Within DFT (r2SCAN), Ti_Si–C_N in beta-Si3N4 is found to have a ΔE relative to the closest pair (lowest found, q = -1, d = 3.11 Å) of -0.45 eV, a ΔE relative to the closest pair (lowest found, q = -1, d = 3.3 Å) of -0.22 eV, a ΔE relative to the closest pair (lowest found, q = -1, d = 3.38 Å) of 0.00 eV and a ΔE relative to the closest pair (lowest found, q = -1, d = 3.58 Å) of 0.03 eV. CdSnAsP (110) (I212121, #24) (outermost layer CdSnAs2, subsurface CdSnP2, from the bulk band edges) was studied in hybrid DFT (HSE06), where its E_vac − E_VBM equals 5.31 eV. Within hybrid DFT (HSE06), cubic YOF (110) (F-43m, #216) (outermost layer YOF, subsurface YOF, from the bulk band edges) is found to have an E_vac − E_VBM of 6.61 eV. A H_i center in Bi2Ti2O7 (C2/m, #12) (at the allowed chemical potentials that minimize its formation energy) was studied in r²SCAN with HSE06 band edges, where its defect formation energy with EF halfway between the VBM and CBM equals 0.20 eV. Within hybrid DFT (HSE06), a Mg_Ga center in Ba4Ga2O7 (P21/c, #14) (4e (0.07, 0.07, 0.2)) is found to have a (+/−) CTL above the VBM of 1.45 eV and a (+/−) CTL below the CBM of 3.60 eV. Within hybrid DFT (HSE06), the (10-14) surface of GaMoF6 (R-3) (ending in F over F and GaMoF2, from the bulk band edges) is found to have an E_vac − E_VBM of 8.12 eV. A random mixed crystal of NixMg1−xAu2F8 (x = 0.2) (P21/c, #14) was studied in r²SCAN+U, where its volume equals 13.9 Å^3/atom. In3S4 (311) (Fd-3m, #227) (outermost layer a half layer of In, subsurface 3 S) was studied in DFT (r2SCAN), where its surface energy γ equals 0.17 J/m^2.